1. RbBa7Sc4Nb4O24 (P-4m2): r²SCAN (remark: the magnetic order is undecided) largest atomic moment 0.06 μB, magnetisation 0.02 T, size of the spin polarisation at Fermi level 56 %
2. MgV2Si4O10F2 (C2/m): r²SCAN density 3.12 g/cm³, energy above competing phases 21 meV/atom, cohesive energy 6.13 eV/atom